Calculated properties

Crystal & System & Method & Remark & Result \\
\hline
hydroxylated rutile SnO$_2$(110), with 4.7 terminal OH and 4.7 bridging OH per nm² & reaction O-H* + HfCl4 → O-HfCl3* + HCl at a full inhibitor layer of (dimethylamino)trimethylsilane (bound by SiMe3(NMe2) + H* → SiC3H9* + C2H7N; 2.3 per nm²), surface cell area 1.29 nm² & rev-vdW-DF2//r²SCAN+rVV10 & not checked against measurements; sensitive to the slab's thickness & reaction energy to the fully separated products, referenced to the separated reactants 0.56 eV \\
a-HfO$_2$ with an OH site density of 6.7 sites/nm² & reaction O-H* + Hf(OiPr)4 → O-Hf(OiPr)3* + iPrOH (Hf(OiPr)4 = tetraisopropoxohafnium) at a full inhibitor layer of aniline (bound by aniline + OH* → C6H6N* + H2O; 4.2 per nm²), surface cell area 1.19 nm² & r²SCAN+rVV10 & not checked against measurements; a surface atom is drawn up, over an unknown barrier; one patch of a glass that a learned potential made & ΔE$_{rxn}$ (separated reactants → adsorbed products) 0.04 eV; reaction energy to the fully separated products, referenced to the separated reactants 0.63 eV \\
clean W(110) & reaction Mo(NtBu)2(NMe2)2 → Mo(NtBu)(NMe2)2* + NtBu* (Mo(NtBu)2(NMe2)2 = bis(tert-butylimido)bis(dimethylamido)molybdenum) at a full inhibitor layer of aniline (bound by aniline → C6H6N* + ½ H2; 2.7 per nm²), less one molecule per cell,, surface cell area 1.48 nm² & optB88-vdW//r²SCAN+rVV10 & not checked against measurements & ΔE$_{rxn}$ (separated reactants → adsorbed products) -1.57 eV \\
bare Rh(111) & reaction RuO4 → RuO3* + O*, 0.99 nm² cell & r²SCAN+rVV10 & not checked against measurements; r2SCAN+rVV10's magnetism here may be an artefact & reaction energy to the adsorbed products relative to the separated reactants (annealed surface) -4.35 eV \\